Simulation summary

With r2SCAN+rVV10, we obtain for the reaction SiH2(g) → SiH2* (addition to dangling bonds; one Si atom bonds to the bare site) at a bare C atom at a step's edge on otherwise H-covered 4H-SiC(0001) with bilayer steps (a neighbouring C bears H, 2.62 nm² cell) a bond distance of the new Si-C bond in the product state of 1.89 Å.